| crystal | case | functional | remark | absolute IR intensity A per cell (E ∥ surface, both directions summed) [km/mol] |
|---|---|---|---|---|
| α-cristobalite SiO2(101) surface with 4.9 single silanol groups per nm² | band of the antisymmetric B-O stretch of OH bonded to B (one mode per cell) at the reacting site before the step B-O-H* + Hf(NMe2)4 → B-O-Hf(NMe2)3* + HNMe2 (earlier: BCl3 binds at O-H and loses Cl as HCl, then H2O replaces the grafted group's Cl with OH, releasing HCl (twice)), cell covering 1.6 square nanometres | DFT-PBEsol | not checked against measurements; rough, from few k-points | 480 |